Simulation summary

Sc2AlN3 in Cmc21, (100) surface, 16.0 Å film by LDA → ionization potential (IP) 3.0 eV
SbP in Aem2, no. 39, sheet, 1 layer by LDA (remark: doubtful) → ionization potential (IP) 4.7 eV